r2SCAN+rVV10 gives NaLa3I4 (P63mc) a formation energy of -1.18 eV per atom.
r2SCAN predicts that EuBi2O4I (P4/mmm) has a formation energy of -1.88 eV per atom.
r2SCAN predicts that Ga2 Ti1 (Cmcm, No. 63) has a formation energy of -0.39 eV per atom.
r2SCAN gives RbSiON (Pca21) a formation energy of -1.81 eV per atom.
r2SCAN gives Fr1 O7 V2 Y1 (R3m, No. 160) a formation energy of -2.91 eV per atom.
r2SCAN gives C1 N1 Th1 (C2/m, No. 12) (spin polarisation off) a formation energy of -1.14 eV per atom.
r2SCANh predicts that O7 Pb1 S2 (C2/c, No. 15) has a formation energy of -1.43 eV per atom.
PBE gives N1 O2 Si1 Sm1 (P4/mmm, No. 123) a formation energy of -2.21 eV per atom.
r2SCAN+D4 gives S2 Se1 Te1 W2 (Pm, No. 6) a formation energy of -0.60 eV per atom.
r2SCAN+rVV10 gives Cs3MnCl5 (P63/mcm) a formation energy of -2.08 eV per atom.
r2SCAN gives B1 Be1 Li1 N2 (Cmme, No. 67) a formation energy of -1.08 eV per atom.
r2SCAN gives Al4 Hf1 Sc1 (F-43m, No. 216) a formation energy of -0.52 eV per atom.
r2SCAN gives LaPtSi (P-6m2) a formation energy of -1.22 eV per atom.
r2SCAN+U+rVV10 predicts that Cl2 Fe2 O5 Sr3 (I4/mmm, No. 139) has a formation energy of -2.58 eV per atom.
r2SCANh gives Hf7Sn3O20 (Pc) a formation energy of -3.21 eV per atom.
PBE predicts that ScTi2Zn2 (I4/mmm) has a formation energy of -0.23 eV per atom.
HSE06 predicts that Eu1 K1 Mn2 O6 (P4/mmm, No. 123) has a formation energy of -1.99 eV per atom.
HSE06+D3 predicts that KCuGaF6 (P-421m) has a formation energy of -2.51 eV per atom.
r2SCAN+rVV10 gives As1 Mn1 O6 Pb2 (P2_1/m, No. 11) a formation energy of -1.61 eV per atom.
r2SCAN gives KNbWO6 (P2) a formation energy of -2.60 eV per atom.
r2SCAN+rVV10 gives Ag1 In2 Na1 Te4 (I-42m, No. 121) a formation energy of -0.48 eV per atom.
HSE06 predicts that Al1 Ca1 O4 Y1 (I4mm, No. 107) has a formation energy of -3.32 eV per atom.
r2SCAN+U gives Cl8 Li6 Ni1 (Fm-3m, No. 225) a formation energy of -1.86 eV per atom.
r2SCAN+rVV10 gives Cl4 P1 (Cm, No. 8) a formation energy of -0.80 eV per atom.